First-principles data

GGA-PBE gives WHfO$_{4}$ [Cmmm] ((001) plane strained biaxially by +2.4%, remaining dimensions unchanged) a density of states within about 0.2 eV of the Fermi energy of 0.795 states/eV per atom, a strain energy of 19.54 meV per atom and a half-trace of the in-plane stress tensor (compression negative) of 10.82 GPa.
GGA-PBE predicts that KGdMo$_{2}$O$_{6}$ [P4/mmm] (remark: doubtful) has a density of states within about 0.2 eV of the Fermi energy of 0.654 states/eV per atom and a spin polarisation near the Fermi level of -48.21 %.